Compound & Space group & Method & Result \\
\hline
NaI$_3$O$_8$ & P$\bar{4}$ & r²SCAN & separation between the STH level and the top of the valence band 2.13 eV; E$_{ST}$ (hole) 0.60 eV; depth of the self-trapped hole level on O 2.13 eV \\
CuMg$_2$InS$_4$ & I$\bar{4}$2m & r²SCAN & separation between the STH level and the top of the valence band 0.22 eV; E$_{ST}$ (hole) 0.06 eV \\
RbBiSiS4 & P21/c & r²SCAN & separation between the STH level and the top of the valence band 1.70 eV; E$_{ST}$ (hole) 0.34 eV \\
erbium selenite & P$\bar{1}$ & r²SCAN & separation between the STH level and the top of the valence band 2.00 eV; E$_{ST}$ (hole) 0.843 eV \\
Ag2Al2TeS3 & C2 & r²SCAN & separation between the STH level and the top of the valence band 0.36 eV; E$_{ST}$ (hole) 0.075 eV \\
In3AlO6 & R-3 & r²SCAN & separation between the STH level and the top of the valence band 1.03 eV; E$_{ST}$ (hole) 0.357 eV \\
Sr3MoO6 & R-3 & r²SCAN & separation between the STH level and the top of the valence band 2.24 eV; E$_{ST}$ (hole) 0.88 eV \\
C5H3O5N3 & Pna21 & r2SCAN+rVV10 & separation between the STH level and the top of the valence band 1.58 eV; E$_{ST}$ (hole) 0.358 eV \\